K2NaBP2 (C2/m) by HSE06+D3 → net spin moment 0.00 μB per atom